Simulation summary

orthorhombic Na₂ZnS₂ [Ibam] was studied in HSEsol, where its formation energy equals -1.1 eV/atom.